First-principles data

## rhombohedral C (R3̄m), under biaxial strain of +1.6% in the (0001) plane, other dimensions fixed
DFT-LDA results
computed band gap: 0.00 eV
experiment: unstrained C (diamond, Fd-3m): band gap = 5.4 eV (298 K)

## trigonal Zn₂SSe (P3m1)
HSE03 results
computed band gap: 2.31 eV

## trigonal HfZrS₄ (P3̄m1)
GW (G₀W₀@PBE) results
computed band gap: 1.54 eV

## Tl2Na2PBr (P4mm)
HSE06@PBE results
computed band gap: 0.77 eV